DFT results

| compound | system | theory | remark | smallest-magnitude principal value of the ¹⁹F hyperfine tensor [MHz] | principal fluorine-19 hyperfine coupling of intermediate magnitude [MHz] | principal fluorine-19 hyperfine coupling of greatest magnitude [MHz] | core-polarisation correction to a<sub>iso</sub>(¹⁹F) [MHz] |
|---|---|---|---|---|---|---|---|
| m-O<sub>2</sub>Zr | F–Ti defect pair (F<sub>i</sub>–Ti<sub>Zr</sub>), charge -2, spin 1/2, about C1 symmetry, nucleus: F with 3 Zr at 2.21 to 2.38 Å and 5 O at 2.30 to 2.53 Å, part of the defect, 3.26 Å from the atom with the most spin | DFT-HSE06 | in a test radical the isotropic part was over 25% off the all-electron value | -2.88 | -4.07 | 5.84 | -0.97 |